DFT results

m-HfO₂(010) with TiN(001) top and bottom electrodes and 7.5 additional O atoms per nm², interstitial H (2.1 Å into the monoclinic HfO2(010) from the electrode's outer plane; nearest its centre are H at 0.0 Å, O at 1.0 Å and O at 1.7 Å) in a stack; PBEsol on r2SCAN geometries (remark: atoms' shifts narrowly missed their lab check; one small model of the interface); defect-induced initial-state Hf 4f core-level shift for one atom 2.8 Å from the defect center 0.06 eV; defect-induced initial-state O 1s core-level shift for one atom 2.9 Å from the defect center -0.01 eV; defect-induced initial-state Ti 2p binding-energy shift for one atom 3.0 Å from the defect center (lower-valued of 2 site types at that distance) 0.03 eV; change in Ti 2p binding energy on introducing the defect (initial-state model, single atom, higher in value of 2 kinds of site 3.0 Å from the defect centre) 0.11 eV; defect-induced initial-state O 1s core-level shift for one atom 3.1 Å from the defect center 0.01 eV; defect-induced Hf 4f core-level binding energy shift (initial-state approximation, mean of 2 atoms at 3.1 Å from the defect centre, lower-valued of 2 groups there) 0.07 eV
a-In-Hf-Zn-O (In:Hf:Zn = 3:1:2) containing an H_i defect, model 3 (145 atoms/cell); DD-PBE0 (remark: a learned potential made the glass; the activation energy is too high, to judge by measurements on In-Ga-Zn oxides); Em (long-range, from the deepest site), q = +1 1.27 eV
protolytic cleavage of a ligand from ReF₆ by (CH₃)₂NNH₂ yielding Re(CH₃N(CH₃)NH)F₅ and HF in the gas phase; r2SCAN-D4//ωB97X-D3(BJ) (remark: the same calculation in ωB97M-V missed its lab check on transition metals' reaction enthalpies; strong spin-orbit coupling is left out); ΔH_rxn at 298 K -86.2 kJ mol⁻¹
SiCl4 adsorbed on Si-terminated MnP-type RhSi(011) (axes b < a < c) precovered with 7.6 Cl per nm², 1.58 nm² cell; rev-vdW-DF2 (remark: this method missed its lab check on clean surfaces); ΔE_ads (negative for stable adsorption) -0.33 eV; shift in adsorption energy vs. the clean surface (positive if weaker) 0.10 eV
Si-I, platinum at a substitutional site adjacent to antimony at a substitutional site, charge 0, spin 1/2, about Cs symmetry, nucleus: Si with 4 Si at 2.35 to 2.37 Å, 3.85 Å from the atom with the most spin, mean of 2 alike; HSE06 (remark: the isotropic part lacks core polarization); isotropic ²⁹Si hyperfine parameter A_iso -38.4 MHz; axial spin-dipolar term b of the ²⁹Si A-tensor (A∥ = a_iso + 2b) -4.92 MHz
In-Ga-Zn oxide (amorphous, 3:1:1 metal atomic ratio), In atom (bonded to 6 O at 2.16 to 2.34 Å), melt-quench model no. 6, without defects; r2SCAN (remark: such values missed their lab check, which had only other elements; a learned potential made the glass; the sign means little, as η is near 1); ¹¹⁵In NMR quadrupolar coupling parameter C_Q 105 MHz; EFG asymmetry parameter η 0.99
beta-Ga₂O₃, fluorine incorporated on the oxygen sublattice adjacent to zinc incorporated on the gallium sublattice, 0 charge state, on the oxygen site coordinated by 3 Ga at 1.84 to 1.94 Å and the gallium site coordinated by 4 O at 1.84 to 1.87 Å; r2SCAN; mean Bader charge on 2 O atoms at 2.3 Å from the defect centre -1.29 e; Bader effective charge of an individual O atom at a distance of 2.5 Å from the defect center -1.29 e; mean Bader charge on 2 Ga atoms at 2.8 Å from the defect centre 2.01 e; mean Bader charge on 2 O atoms at 3.1 Å from the defect centre -1.29 e; mean Bader charge on 2 Ga atoms at 3.1 Å from the defect centre 1.91 e; mean Bader charge on 2 O atoms at 3.2 Å from the defect centre -1.30 e
an adlayer of vtms on Al/Cu-terminated θ-CuAl2(101), 1.88 nm² cell, vtms: vinyltrimethylsilane, SiC5H12; rev-vdW-DF2 (remark: the surface itself rearranges); work function Φ at 3.2 nm⁻² 4.10 eV; mean net charge per adsorbate from Bader analysis, coverage 3.2 per nm² -1.05 e
amorphous InGaO_x (In/Ga = 1/1), Ga atom (neighbours O at 1.85, 1.86, 1.86, 2.04 and 2.15 Å; nearest metal Ga at 2.94 Å; 2.53 Å from the defect) at interstitial H (charge +1; as a hydroxyl; nearest metals Ga at 2.5 Å, In at 2.6 Å, In at 2.9 Å, Ga at 3.1 Å and Ga at 3.2 Å); r2SCAN (remark: such values missed their lab check; a learned potential made the glass); ⁷¹Ga NMR quadrupolar coupling parameter C_Q 23.3 MHz; EFG asymmetry parameter η 0.74
the gas-phase ion-pair formation e⁻ + AlMe2(NC4H8) → AlMe2⁻ + NC4H8⁺ (rearranged) + e⁻, ligand: pyrrolidino; r2SCAN-D4//ωB97X-D3(BJ) (remark: not checked against measurements); thermochemical reaction threshold ΔE(0 K) 8.40 eV
aqueous conversion of [Ag(C10H12N2O8)(H2O)]³⁻ (roughly trigonal bipyramidal, singlet, ligand bound by 2 amine N and 2 carboxyl O) to [Ag(C10H12N2O8)]³⁻ (trigonal prismatic, singlet, ligand bound by 2 amine N and 4 carboxyl O), balanced by liquid water; ligand, in any protonation state: ethylenediaminetetraacetate; ωB97M-V/SMD//B3LYP-D4 with no outer waters (remark: not checked against measurements); standard Gibbs free energy change at 25 °C -9.1 kJ mol⁻¹
MoCp(CO)2(NO) adsorbed on Mo(110) precovered with 4.6 O per nm², simulation cell of 1.75 nm² in the surface plane; optB88-vdW//rev-vdW-DF2 (remark: the same calculation in rev-vdW-DF2 missed its lab check on clean surfaces; an adsorbed state may be short-lived; it may split as it lands); shift in adsorption energy vs. the clean surface (positive if weaker) 0.14 eV